First-principles data

formula	system	method	remark	result
Si(001)-(2×1)-H surface with SB steps (rebonded)	reaction H* + H* → H2(g) (recombinative desorption) at the two atoms of the upper terrace's last dimer (Si-H and Si-H), 4.73 nm² surface cell	rev-vdW-DF2//r2SCAN+rVV10	r2SCAN+rVV10 missed its lab check on barriers; a bare dimer is flat rather than buckled in some state	activation energy Ea 2.42 eV; reverse reaction barrier relative to the adsorbed product state 0.59 eV
H-covered Si(001)-2×1	reaction SnCl2(g) + H* → SnHCl2* (insertion in a surface bond) at a surface Ge atom next to Si, 2.36 nm² cell	RPBE//r2SCAN+rVV10	not checked against measurements	forward barrier from the adsorbed state 1.31 eV; transition-state energy relative to the separated reactants 1.58 eV; reverse barrier height 1.43 eV; overall Ea (max. rise from any state to a later state) 1.58 eV
amorphous Si3N4 with 4.3 NH2 and 4.3 NH per 100 Å² of surface	reaction [C5H7O2]* + Hf(OiPr)4 → OiPr* + [C5H7O2]Hf(OiPr)3 (Hf(OiPr)4 = tetraisopropoxohafnium) at a full inhibitor layer of acetylacetone (enol) (bound by Hacac + NH2* → C5H7O2* + NH3; 3.4 per nm²), less one molecule per cell,, 1.16 nm² supercell	ωB97M-V//r2SCAN+rVV10	not checked against measurements; crowded by its periodic images; its edge-sharing tetrahedra may be unusually reactive; one patch of a glass that a learned potential made; the slab has a lower form	activation energy Ea referenced to the adsorbed state 2.90 eV
dehydrated amorphous SiO2 with 1.4 free OH groups per nm² and strained, exposed Si atoms	reaction GeCl4 → GeCl3* + Cl* (opening one of the surface's Si-O bonds), 1.45 nm² supercell	HSE06-D3(BJ)//r2SCAN+rVV10	r2SCAN+rVV10 missed its lab check on barriers; one patch of a glass that a learned potential made; the slab has a lower form	activation energy Ea referenced to the adsorbed state 0.61 eV; transition-state energy relative to the separated reactants -0.11 eV
bare copper(111)	reaction MeSO3H → O3SMe* + H* (by O-H scission; MeSO3H = methanesulfonic acid), 0.88 nm² supercell	RPBE//r2SCAN+rVV10	r2SCAN+rVV10 missed its lab check on barriers	activation energy Ea referenced to the adsorbed state 0.71 eV; transition-state energy relative to the separated reactants 0.94 eV
clean (100)-oriented TiN surface	reaction thiophene → C4H4S* (with its ring open), 1.16 nm² supercell	optB88-vdW//r2SCAN+rVV10	r2SCAN+rVV10 missed its lab check on barriers	activation energy Ea referenced to the adsorbed state 0.80 eV; transition-state energy relative to the separated reactants -0.26 eV
amorphous HfO2 film surface carrying 6.7 fluorine atoms per nm²	ligand transfer F* + Zn(CH3)2 → CH3* + ZnF(CH3), which hands CH3 to a top Hf atom (originally bonded to 5 F and 1 O), 1.19 nm² surface cell	HSE06-D3(BJ)//r2SCAN+rVV10	r2SCAN+rVV10 missed its lab check on barriers; a higher saddle may lie on the way; a lower path may exist; one patch of a glass that a learned potential made; the barrier may be largely the molecule's release from another site; the surface is metastable, as it has a lower form	activation energy Ea, referenced to the adsorbed state 1.40 eV; transition-state energy relative to the separated reactants 0.36 eV; activation energy of the reverse reaction, measured from the adsorbed products 0.33 eV; highest overall barrier between any state and a later state, with the desorption step counted 2.17 eV
dimerized Ge(100)-(2×1) with one terminal Ge-H bond per dimer atom	etch step (*Ge)2(*GeH)GeH + HF(g) + NH3(g) → (*Ge)2(*GeH)GeF + H2(g) + NH3(g) (HF replacing H, with NH3 as the proton's relay), 1.28 nm² surface cell	HSE06-D3(BJ)//r2SCAN+rVV10	r2SCAN+rVV10 missed its lab check on barriers	forward barrier from the adsorbed state 1.34 eV; transition-state energy relative to the separated reactants 0.41 eV; activation energy of the reverse reaction starting from the adsorbed products 1.11 eV